Simulation summary

Task: estimate the HSE06 result for a Si dangling bond (backed by two Si and one O) near the interface of HfO2/SiO2 on Si(001) (0.6 Å into the Si from interface 1, the upper (001) face of Si against SiO2, total charge 0, reaction: Si• + H2O → Si-OH + H) (remark: one path at one site in one model; the released atom ends up bonded, not free; an end point may not be fully relaxed; the path dips below its end; not checked against measurements).
Answer: energy of the final state relative to the neutral dangling bond alone and H2O in the gas -0.03 eV

Task: estimate the LC-ωPBE result for a Si dangling bond (backed by three C) near the interface of Al2O3 on 4H-SiC(0001) (0.8 Å into the 4H-SiC from interface 1, the Si face, (0001), of 4H-SiC against Al2O3, total charge 0, reaction: Si• + H2O → Si-OH + H) (remark: one path at one site in one model; an end point may not be fully relaxed; the path dips below its end; not checked against measurements).
Answer: energy of the final state relative to the neutral dangling bond alone and H2O in the gas -0.50 eV